When Al3GaTeSeS2 in P1 is calculated with PBEsol, the average volume per atom is 25.8 A^3/atom.
We ran PBE on a (010)-oriented film of cobalt boride (CoB) (about 11 Å thick, with P for the outermost B) and found that its WF is 5.08 eV.